NaCaSb [#216] was studied in RPA@r2SCAN, where its formation energy equals -0.91 eV/atom.